{"formula": "LiF", "sg": "Fm-3m", "case": "neutral Li vacancy, 54-atom cell", "xc": "r2SCAN", "total spin magnetic moment of the cell [μ_B]": 1, "largest local magnetic moment (spin contribution) [μ_B]": 0.090}
{"formula": "NaSb", "sg": "P21/c", "case": "neutral Sb vacancy (site 2 of 2), 32-atom cell, Sb-rich", "xc": "RPBE", "remark": "doubtful: it includes the strain energy of another functional's geometry", "defect formation enthalpy ΔH_f [eV]": 0.77}
{"formula": "(0001) ilmenite-type magnesium metagermanate surface", "sg": "R-3", "case": "13.9 Å film", "xc": "r2SCAN", "ionization potential [eV]": 5.84}
{"formula": "(11-20) rhombohedral Mg2Sn2As3 surface", "sg": "R3m", "case": "4.0 Å film", "xc": "PBEsol", "remark": "doubtful: it includes the strain energy of another functional's geometry", "specific surface energy [J/m2]": 0.52}
{"formula": "rhombohedral VWCN", "sg": "R3m", "xc": "PET-MAD-S 1.6 (machine-learned potential)", "enthalpy of formation [eV atom⁻¹]": -0.43}
{"formula": "trigonal K3Ta2NbO9", "sg": "P-3m1", "case": "neutral tantalum vacancy, 30-atom cell", "xc": "B3LYP", "calculated width of the largest electronic gap close to E_F [eV]": 0.998, "calculated electronic gap between occupied and empty levels [eV]": 0.000, "total spin magnetic moment of the cell [μ_B]": 5, "largest local magnetic moment (spin contribution) [μ_B]": 0.887}
{"formula": "MgSiO3", "sg": "C2/m", "case": "(100) surface, 10.4 Å film", "xc": "HSE06@PBE", "calculated E_g^dir [eV]": 4.867, "lab value": "bulk MgSiO3 (enstatite, Pbca): band gap 8.8 eV (300 K, normal-incidence specular reflectance)"}
{"formula": "monoclinic InAl4BN6", "sg": "Cm", "xc": "PBE", "remark": "doubtful", "harmonic mean of the directional hole effective masses [m_e]": 0.935}